## TaVNbRu (space group No. 99), constrained to the TaVMoRu lattice
DFT (r2SCAN) results
average nearest-neighbor distance: 2.664 Å
average distance from the Nb site to its 14 nearest neighbors: 2.886 Å